Simulation summary

Compound & Symmetry & Theory & Remark & Theoretical Eg [eV] & observed \\
\hline
triclinic CaCu2(P2O7)2 & P-1 & DFT-HSE06 & - & 2.17 & - \\
K3ZnFe2F9 & C2 & DFT-HSE06 & - & 3.67 & - \\
FrPdF3 & Pm-3m & DFT-HSE06 & - & 3.64 & - \\
Zr12InSn3 & P4/mmm & DFT-r2SCAN & - & 0.00 & - \\
triclinic AuSb2H4F16 & P-1 & DFT-HSE06 & - & 3.20 & - \\
tetragonal silver aluminium diselenide & P-4m2 & DFT-HSE06 & - & 1.85 & AgAlSe2 (chalcopyrite, I-42d): band gap = 2.55 eV \\
tetragonal Ni2TeO6 & P4_2/mnm & DFT-HSE06 & - & 0.68 & - \\
monoclinic Rb2RuO2F4 & C2/m & DFT-r2SCAN & - & 1.44 & - \\
Sr5Bi3O & I4/mcm & r2SCAN+rVV10 & - & 0.10 & - \\
orthorhombic C6H14Ge3N2O6 & P2_12_12 & r2SCAN+rVV10 & - & 4.30 & - \\
perovskite Mn2FeSbO6 & - & DFT-HSE06 & - & 2.72 & - \\
monoclinic KCeRhS3 & P2_1/m & r2SCAN+rVV10 & - & 0.00 & - \\
monoclinic Ce2PaNp3P6 & C2/m & DFT-r2SCAN & - & 0.00 & - \\
CsNp(PO4)2 & P-3 & DFT-r2SCAN & - & 1.22 & - \\
hexagonal FePt2 & P-62m & DFT-r2SCAN & - & 0.00 & - \\
orthorhombic Cs2PbI3Cl & Immm & DFT-HSE06 & - & 2.51 & - \\
skutterudite ThOs4As12 & - & GW (G0W0@r2SCAN) & - & 0.61 & - \\
monoclinic NiAuF6 & C2/c & DFT-HSE06 & - & 2.01 & - \\
trigonal K3Mg2CoF9 & P-3m1 & DFT-HSE06 & - & 5.10 & - \\
orthorhombic Ac(CN2)F & Cmcm & DFT-r2SCAN & - & 3.66 & - \\
monoclinic Na3Mn2PuO6 & C2/m & DFT-HSE06 & - & 1.92 & - \\
LaCoPdP2 & P4/nmm & DFT-HSE06 & - & 0.00 & - \\
GdCu3Fe4O12 & Im-3 & DFT-HSE06 & - & 2.09 & - \\
hexagonal Fe2B3 & P6_3/mmc & DFT-r2SCAN & - & 0.00 & - \\
trigonal KSrMoCl6 & P-31c & DFT-HSE06 & - & 3.82 & - \\
cubic Cs2LiTbCl6 & Fm-3m & DFT-HSE06 & 4f levels left out & 6.37 & - \\
C18H18N2O8 & P-1 & DFT-HSE06 & - & 4.06 & - \\
Ba2HI2F & P-4m2 & r2SCAN+rVV10 & - & 4.00 & - \\
KCrZrS4 & Pm & DFT-HSE06 & - & 1.96 & - \\
orthorhombic Ba4AlIr2O10 & Cmc2_1 & DFT-HSE06 & - & 1.18 & - \\
tetragonal LaAgTiO4 & P4/nmm & DFT-HSE06 & - & 3.06 & - \\
cubic Cu3Mn4O12 & Im-3 & DFT-HSE06 & - & 0.23 & - \\